Pt5Co(10-10) surface [P-62m], 8.2 Å thick layer by r²SCAN -> magnetic moment 0.79 μB/atom
Fe3VSc4O12 [P-1] by HSE06 -> magnetic moment 0.75 μB/atom
MnGaAl2 [I4/mmm], (100) surface, 5.6 Å film by SOGGA -> magnetic moment 0.68 μB/atom
NiPtCo4(110) surface [Pmm2], 8.2 Å thick layer by PBEsol -> magnetic moment 1.33 μB/atom